DFT results

compound & space group & case & theory & remark & result & experimental value \\
\hline
Hf$_5$CN$_4$ & Immm & Cl on the N site (Cl$_{\mathrm{N}}$) (site 2 of 2), 25% Cl doping & PW91 & - & mean density of states in a window of roughly ±0.4 eV centred on E$_F$ 0.407 states/eV per atom & - \\
ordered Ga$_{0.5}$Al$_{0.5}$N(110) surface & P4/mmm & 18.6-Å-thick slab & PBEsol & - & E$_{vac}$ − E$_{CBM}$ 3.65 eV & - \\
Zr$_4$TiCN$_4$ & Immm & O on the N site (O$_{\mathrm{N}}$) (next to 2 Ti and 4 Zr), 25% O doping & r²SCAN & - & a-axis length 3.231 Å; cell parameter along the b axis 4.519 Å; unit-cell edge length c 16.22 Å; ⟨d⟩ from the doped site to its 6 NNs 2.326 Å; per-atom volume change ΔV/V$_0$ 0.332 % & - \\
silver(001) surface & - & 8.1-Å-thick slab & MACE-MPA-0 (machine-learned potential) & - & γ$_{surf}$ 0.81 J m⁻² & Ag (Fm-3m): mean surface energy 1.14 J/m² (crystal-vapor) \\
CdTiBr$_5$Cl & - & isolated sheet & PET-OMat-S (machine-learned potential) & - & formation energy from the elements -1.26 eV per atom & - \\
ordered Ta$_{0.6}$Nb$_{0.4}$C(010) surface & Immm & 6.7-Å-thick slab & PBEsol & - & calculated energy gap 0.00 eV & - \\
Ge$_4$BiSb$_3$Te$_{10}$ & Pm & - & PBEsol & doubtful: the k-mesh, or the interpolation on it, may be too coarse & ΔE$_{mix}$ vs. Cm Ge$_2$Sb$_2$Te$_5$ and Cm Ge$_2$Bi$_2$Te$_5$ 1.241 meV/atom & - \\
molybdenum mononitride & P6$_3$/mmc & - & r²SCAN & - & formation energy from the elements -0.50 eV per atom & MoN (phase not stated): formation enthalpy -70 kJ/mol \\
SrSnF$_4$ & R$\bar{3}$m & H on the F site (H$_{\mathrm{F}}$) (next to 3 Sn and 1 Sr), 1 of 16 replaced & SevenNet-0 (machine-learned potential) & - & ΔE$_{sub}$ 4.53 eV & - \\
KO$_3$Cl & - & thin (010)-oriented layer, around 8 Å in thickness & HSE06@PBE & - & E$_{vac}$ − E$_{CBM}$ 0.97 eV & - \\
B2 TiRu(110) surface & - & 10.9-Å-thick slab & MACE-MPA-0 (machine-learned potential) & - & γ$_{surf}$ 2.39 J m⁻² & - \\
lithium tetrafluoroaluminate & - & thin (110)-oriented layer, ≈9 Å thick, F → H substitution at the outermost F sites & HSE06@PBE & - & E$_{vac}$ − E$_{CBM}$ 1.52 eV & - \\